With PBEsol on rescaled r²SCAN geometries, we obtain for the Ta-O pair (Ta on Al's site and interstitial O) in Al in Fm-3m (108-site supercell) (remark: not checked against measurements; takes r2SCAN's k-mesh correction, which is too large for this functional; the interaction reaches far, so further shells and periodic images may matter) a binding energy (of the most stable configuration found, positive if they attract) of 0.113 eV. With r²SCAN on r²SCAN+rVV10 geometries, we obtain for a free-standing (001) slab of monoclinic (P21/c) Hf0.5Zr0.5O2 with 3 cation layers (Hf planes alternating with Zr planes, no capping or adsorbates) (remark: not checked against measurements; it may have no barrier to the lower form; only metastable) a surface energy (mean of both faces) of 1.9 J/m², an energy relative to the bulk monoclinic (P21/c) phase of 1032.0 meV per cation and a magnitude of the difference between its faces' vacuum levels of 0.29 eV. Calculations on an O atom (bonded to 2 In and 2 Zn; 3.62 Å from the defect) at an O vacancy holding two H (charge +2; as one H on metal and a hydroxyl; the missing O was bonded to 4 In; nearest metals In at 1.9 Å, In at 2.2 Å, In at 2.3 Å, In at 2.3 Å and Zn at 3.5 Å) in amorphous In-Zn oxide (In:Zn = 1:1) with r²SCAN (remark: such values missed their lab check; a learned potential made the glass) yield a quadrupole coupling C_Q of ¹⁷O of -4.50 MHz and a field-gradient asymmetry η of 0.66. With HSE06, we obtain for a monovacancy neighboring a substitutional N dopant in cubic diamond (carbon) (lowest-energy configuration for each charge state) a change in formation energy at a hydrostatic volume change of -1.5% (charge +1, Fermi level at the valence band top) of -23 meV, a change in formation energy at a hydrostatic volume change of +1.5% (charge +1, Fermi level at the valence band top) of 11 meV, a change in formation energy at -2% biaxial strain in the (001) plane in the most favourable orientation (charge +1, Fermi level at the valence band top) of -10 meV, a change in formation energy at +2% biaxial strain in the (001) plane in the most favourable orientation (charge +1, Fermi level at the valence band top) of 204 meV, a change in formation energy at -1% strain under uniaxial stress along [110] in the most favourable orientation (charge +1, Fermi level at the valence band top) of -44 meV and a change in formation energy at +1% strain under uniaxial stress along [110] in the most favourable orientation (charge +1, Fermi level at the valence band top) of -4 meV. Calculations on the reaction HfCl4 → HfCl3* + Cl* at a full inhibitor layer of butanethiol (bound by BuSH → C4H9S* + H*; 4.4 per nm²), less one molecule per cell, on NiSi(010) without adsorbates, in the Pnma convention that takes b as the shortest axis (slab cell with a surface area of 1.13 nm²) with r²SCAN+rVV10 (remark: not checked against measurements; a higher saddle may lie on the way; other bonds change too; the reference layer relaxed to a lower form; the slab has a lower form) yield a transition-state energy (relative to the separated reactants) of -0.47 eV, an activation barrier (from the adsorbed state) of 0.92 eV and a shift of the transition-state energy by the inhibitor (inhibited less uninhibited surface, each at its best site) of 1.27 eV. Calculations on the reaction Al(iPr-amd)(CH3)2* → Al(iPr-amd)(CH3)* + CH3* on Al/Co-terminated CoAl(110) (iPr-amd: N,N'-diisopropylacetamidinate) with rev-vdW-DF2 (remark: this method missed its lab check) yield an activation barrier from the adsorbed reactant of 0.00 eV and an energy of the transition state relative to the gas-phase reactant of -1.36 eV. Calculations on H at an interstitial site neighboring H at an interstitial site in anatase (titanium dioxide) (charge +2, C2h symmetry, atom: the other of the defect's two H, with 1 O as neighbours) with r²SCAN yield a single-atom (Einstein) wavenumber (stiffest axis, with all other atoms held) of 3470 cm-1, a single-atom (Einstein) wavenumber (middle axis, with all other atoms held) of 907 cm-1 and a single-atom (Einstein) wavenumber (softest axis, with all other atoms held) of 745 cm-1. Calculations on O3 adsorbed on θ-TaN(0001), with a full layer of NH in the places of the next N (coverage 1.12 per nm², intact) with r²SCAN+rVV10 (remark: an idealized termination; at best metastable, as a reacted form is lower in r2SCAN+rVV10) yield a net Bader charge on the adsorbate of -0.66 e and a work function change on adsorption of 1.79 eV. With PBEsol ΔSCF on r²SCAN+rVV10 geometries, we obtain for a surface Hf atom (bonded to 6 O, and to S of the adsorbate; 1.6 Å below the adsorbate-free surface's top heavy atom) beside intact adsorbed thiophene on hydroxylated m-HfO2(-111) slab with 2.3 singly coordinated and 2.3 bridge-bonded OH groups per nm² of surface (adsorption density 0.76 nm⁻²) (remark: its lab check passed, but had no case like this; its calibration, in a metal, may not carry over; less sure for a transition metal in a compound) a core-level Hf 4f7/2 binding energy (from the vacuum level of the adsorbate-free surface, calibrated to one measured line) of 21.17 eV. With r²SCAN on HSE06 geometries, we obtain for Cr on Ga's site in InGaZnO4 in P2/m (Ga and Zn ordered in rows, charge 0, spin 3/2, about Cs symmetry, nucleus: Ga with 5 O at 1.90 to 2.14 Å, 3.06 Å from the atom with the most spin) (remark: the isotropic part lacks core polarization; in a test radical the isotropic part was over 25% off the all-electron value) an isotropic ⁶⁹Ga hyperfine coupling a of 37.9 MHz and an axial ⁶⁹Ga hyperfine coupling b (A∥ = a + 2b) of 1.14 MHz. Calculations on the reaction SiMe3(NMe2) → SiMe3* + NMe2* (SiMe3(NMe2) = (dimethylamino)trimethylsilane) on bare tetragonal W2N(001), of the β-Mo2N type (10 Pa gas pressure, 1.46 nm² cell) with transition-state theory on rev-vdW-DF2//r²SCAN+rVV10 (remark: this method missed its lab check on sticking probabilities; a lower path may exist; a structure isn't fully relaxed; its electronic state is in doubt; the slab has a lower form; with estimated vibrations) yield a log10 of the rate constant of the reaction from the adsorbed state in s⁻¹ (250 °C) of 4.6. Calculations on a system of two uncharged V atoms in free space (most stable electronic state found, E = 0 for the dissociated atoms) with scalar-relativistic ωB97M-V (remark: not checked against measurements) yield an interaction energy (0.2 Å apart) of 9955.3 eV, an interaction energy (0.25 Å apart) of 6181.7 eV, an interaction energy (0.3 Å apart) of 3978.3 eV, an interaction energy (0.35 Å apart) of 2658.7 eV, an interaction energy (0.4 Å apart) of 1851.9 eV and an interaction energy (0.45 Å apart) of 1341.6 eV.